DFT results

* missing oxygen atom in a low-density amorphous InGaZnO₄ network of 4.75 g/cm³, 168-atom supercell, sample 6: HISS (remark: a learned potential made the glass; not checked against measurements) long-range migration barrier from the lowest-energy site, charge state +2 2.06 eV